optB88-vdW predicts that Sc3HfSn2C2 (space group P3m1) has a N(E) within ~0.4 eV of E_F of 0.339 states/eV per atom.
r2SCAN+SOC gives the (001) surface of Pt3Ge2Si2 (space group C2/m) (14.9 Å film) a N(E) within ~0.2 eV of E_F of 0.372 states/eV per atom.
HSEsol predicts that a (11-20)-oriented film of KZrTe2 (about 8 Å thick (on the ordered crystal's own axes), with Cs for the outermost K) has a calculated energy band gap of 0.00 eV.
DFT (PBEsol) predicts that tetragonal PtPdNi2Si2 (space group P4mm) has a C33 of 388.6 GPa, a C44 of 77.16 GPa, an isotropic Poisson ratio (VRH) of 0.345, a longitudinal acoustic velocity (polycrystalline average) of 5.553 km/s, a transverse elastic wave velocity in the polycrystal of 2.704 km/s and a Θ_D (elastic) of 390.1 K.
DFT (PBEsol) gives tetragonal Ta2NbGa2 (space group P4/mbm) a lowest optical phonon frequency at Γ (imaginary shown as negative) of 78.12 1/cm.
DFT (PBEsol) gives orthorhombic Co2Ni3Al3 (space group Amm2) a ΔE_f of -0.49 eV per atom.
TM predicts that the (1 1 0) surface of tetragonal NiAgAl2 (space group P4/mmm) (8.2 Å film) has a work function of 4.68 eV.
DFT (r2SCAN) gives orthorhombic IrNi6Cu (space group Fmmm) a net magnetization of 0.63 μB per atom.
r2SCAN+SOC predicts that Zn_Al[0] (site 2 of 3) in tetragonal Ba2Ag3ZnAl4 (space group P-4m2) (40-atom cell, from the pure elements) has a defect formation energy of 0.18 eV.
hybrid DFT (HSE06) predicts that the (11-20) surface of rhombohedral PbSnTe2 (space group R3m) (6.6 Å film) has an E_surf of 0.25 J m⁻².
PET-OMAD-S (machine-learned potential) predicts that V_Ti[0] (site 3 of 4) in monoclinic Ti5Nb3C4 (space group Cm) (24-atom cell, from the pure elements) has a defect formation energy of 4.64 eV.
DFT (PBEsol) gives monoclinic Ga5AlPNAs4 (space group Cm) a ΔE_f of -0.27 eV per atom.
hybrid DFT (HSE06) gives AgAlTeSe (space group I212121) a mean bond length at the Se site for 4-fold coordination of 2.573 Å.
hybrid DFT (HSE06) gives v_O[0] (4-fold site) in rhombohedral V6WO12 (space group R-3) (38-atom cell) a N(E) within ~0.4 eV of E_F of 0.051 states/eV per atom, a spin polarization near the Fermi level of 57.60 %, a total magnetic moment per cell of 26 μB and a largest on-site spin moment of 1.828 μB.
MACE-MPA-0 (machine-learned potential) gives RbKNaSb (space group P-3m1) a lowest optical phonon frequency at Γ (imaginary shown as negative) of 35.92 1/cm.
DFT (r2SCAN) predicts that a neutral Cl interstitial in vacancy-ordered double perovskite Rb2ZrCl6 (space group Fm-3m) (36-atom cell) has a largest displacement of a host atom of 0.801 Å.
DFT (LDA) predicts that the (1 0 0) surface of tetragonal Ga4GeSb2Te (space group I-42m) (15.1 Å film) has a CBM depth below vacuum of 4.06 eV.
DFT (PBEsol) gives the (1 0 0) surface of monoclinic In2AlAs3 (space group C2) (12.6 Å film) an E_surf of 0.66 J m⁻².
DFT (PBEsol) predicts that the (1 1 0) surface of tetragonal La3AuZn2 (space group P4/mmm) (5.3 Å film) has a N(E) within ~0.2 eV of E_F of 1.541 states/eV per atom.
rev-vdW-DF2 gives the (0 1 0) surface of orthorhombic Pd5Sn (space group Cmmm) (11.4 Å film) (remark: doubtful: it includes the strain energy of another functional's geometry) an E_surf of 1.84 J m⁻².
hybrid DFT (HSE06) gives Hg_Au (site 1 of 2) in monoclinic Mg4Pd5Au4 (space group C2/m) (25% Hg) a N(E) within ~0.4 eV of E_F of 0.268 states/eV per atom.
DFT (PBEsol) predicts that W_Sn in L12 Pd3Sn (1 in 8) has a calculated energy gap between occupied and unoccupied states of 0.000 eV.
hybrid DFT (HSE06) predicts that a (10-10)-oriented film of CoPt (about 9 Å thick, with Pd for the outermost Pt) has a work function of 4.91 eV.
DFT (PBEsol) gives orthorhombic Mg4La2PdPt (space group Amm2) a compression modulus of 62 GPa.
optB88-vdW predicts that the (0001) surface of rhombohedral FeCo4 (space group R-3m) (4.0 Å film) has a net magnetization of 1.97 μB per atom.
SCAN+rVV10 gives Ag_Mg in chalcopyrite MgSiP2 (1 in 10) (remark: doubtful: it includes the strain energy of another functional's geometry) a ΔE_sub of 2.29 eV.
hybrid DFT (HSE06) predicts that the (1 0 0) surface of monoclinic FeIr2 (space group C2/m) (4.7 Å film) (remark: not the ground state) has a calculated energy band gap of 0.00 eV.
HISS gives V_Li[0] (site 2 of 3) in monoclinic Li5CuO4 (space group C2/m) (40-atom cell) (remark: doubtful: the k-points may have missed a band edge, or a crossing of bands) a calculated energy gap between occupied and unoccupied states of 0.098 eV.
DFT (PBEsol) gives Hf_Pd[0] in tetragonal SrHfPd2 (space group P4/mmm) (32-atom cell) a N(E) within ~0.4 eV of E_F of 0.705 states/eV per atom.
PET-OMAD-S (machine-learned potential) predicts that TiIr5 (space group Cmmm) has a compression modulus of 331 GPa.
BLYP gives Cu2CdSnSeTe3 (space group Cm) (remark: doubtful: it includes the strain energy of another functional's geometry) a ΔE_f of -0.27 eV per atom.
MACE-MPA-0 (machine-learned potential) gives Bi_Sn (4-fold site) in rhombohedral Sn2GeSi3N8 (space group R3m) (1 in 4) a ΔE_sub of 2.24 eV.